Simulation summary

With DFT (r2SCAN), we obtain for CuAlSe2 in Pna21 a net spin moment of 0.0 μB/atom.

With r2SCAN+U, we obtain for orthorhombic NiAlF5 (nickel aluminum fluoride) in Immm a net spin moment of 0.0 μB/atom.

Calculations on triclinic O3N2H6S4 in P1 with r2SCAN+D4 yield a net spin moment of 0.0 μB/atom.

Calculations on cubic MnNi6Ge (manganese nickel germanide) in Fm-3m with r2SCAN+rVV10 yield a net spin moment of 0.8 μB/atom.

With DFT-PBE, we obtain for hexagonal Lu3Pt3AlSi2 (lutetium platinum aluminum silicide) in P-62m a net spin moment of 0.0 μB/atom.

Calculations on orthorhombic NaSbS2 in Pnma with DFT-PBE yield a net spin moment of 0.0 μB/atom.

With DFT (r2SCAN), we obtain for cubic Rb3GdO3 (rubidium gadolinium oxide) in P213 (remark: the magnetic order is undecided) a net spin moment of 1.0 μB/atom.

Calculations on cubic intermetallic Ni2CuAl in Fm-3m with DFT (r2SCAN) yield a net spin moment of 0.1 μB/atom.

Calculations on tetragonal Ba3Mo4O13 (barium molybdenum oxide) in I4/mmm with DFT (r2SCAN) yield a net spin moment of 0.0 μB/atom.

With DFT (r2SCAN), we obtain for orthorhombic Na2FeO3 (sodium iron oxide) in Cmcm a net spin moment of 0.0 μB/atom.

With DFT (r2SCAN), we obtain for tetragonal Li5Mg4SiAs3 in P-42m a net spin moment of 0.0 μB/atom.

Calculations on rhombohedral ZnPdF6 (zinc palladium fluoride) in R-3 with DFT (r2SCAN) yield a net spin moment of 0.0 μB/atom.

With r2SCAN+rVV10, we obtain for rhombohedral Bi2Se3 (bismuth selenide) in R-3c a net spin moment of 0.0 μB/atom.

With DFT (r2SCAN), we obtain for RbZnP3O9 in R3 a net spin moment of 0.0 μB/atom.

With DFT (r2SCAN), we obtain for orthorhombic BaCu5Ge3 (barium copper germanide) in Cmcm a net spin moment of 0.0 μB/atom.

With r2SCAN+rVV10, we obtain for orthorhombic intermetallic GdZn2 in Imma a net spin moment of 2.6 μB/atom.

Calculations on orthorhombic NaNi2F6 (sodium nickel fluoride) in Pmn21 with r2SCAN+U yield a net spin moment of 0.3 μB/atom.

Calculations on C14 ScRu2 with DFT (r2SCAN) yield a net spin moment of 0.0 μB/atom.

Calculations on trigonal HgO (mercury oxide) in P3112 with r2SCAN+rVV10 yield a net spin moment of 0.0 μB/atom.

With DFT-PBE, we obtain for orthorhombic PbO (lead oxide) in Cmcm a net spin moment of 0.0 μB/atom.

Calculations on monoclinic Ca2Ni3O6 (calcium nickel oxide) in C2/m with DFT (r2SCAN) (remark: the magnetic order is undecided) yield a net spin moment of 0.0 μB/atom.

With DFT (r2SCAN), we obtain for hexagonal intermetallic Hf3NiIr2Al3 in P-62m a net spin moment of 0.0 μB/atom.

Calculations on Mn3F8 in P-1 with DFT (r2SCAN) yield a net spin moment of 1.2 μB/atom.

Calculations on monoclinic Si2H5Cl3 in P21 with r2SCAN+D4 yield a net spin moment of 0.0 μB/atom.

With r2SCAN+rVV10, we obtain for tetragonal LiBe2AlTe4 (lithium beryllium aluminum telluride) in I-42m a net spin moment of 0.0 μB/atom.

Calculations on monoclinic K2VAsO5 in Pm with DFT (r2SCAN) yield a net spin moment of 0.0 μB/atom.

With r2SCAN+U, we obtain for triclinic Fe5Ti2O10 (iron titanium oxide) in P1 a net spin moment of 0.0 μB/atom.

Calculations on Mn2FeNbO6 in R3 with DFT (r2SCAN) yield a net spin moment of 0.0 μB/atom.

Calculations on tetragonal AcAgAs2 (actinium silver arsenide) in P4/nmm with DFT (r2SCAN) yield a net spin moment of 0.0 μB/atom.

Calculations on orthorhombic intermetallic LaNiSn2 in Cmcm with DFT (r2SCAN) yield a net spin moment of 0.0 μB/atom.

With r2SCAN+U, we obtain for rhombohedral Rb3Cr4O12 (rubidium chromium oxide) in R3 a net spin moment of 0.0 μB/atom.

With r2SCAN+rVV10, we obtain for tetragonal Cs2AgAuBr6 (cesium silver gold bromide) in I4/mmm a net spin moment of 0.0 μB/atom.